| compound | symmetry | system | method | result |
|---|---|---|---|---|
| LaAsO4 | I41/amd | -2% biaxial strain in the (001) plane | HSE06 | calculated smallest direct gap 6.199 eV; mean in-plane stress, positive in tension -3.718 GPa |
| thiourea | #14 | - | LDA | calculated smallest direct gap 4.193 eV |
| Cl6 Pt1 Ra1 | #166 | ε_biax = +1.5% in the (0001) plane, all other strains zero | LAK | calculated smallest direct gap 2.235 eV |
| F2 I2 Rb2 Sr1 | #139 | - | OFR2 | calculated smallest direct gap 4.213 eV |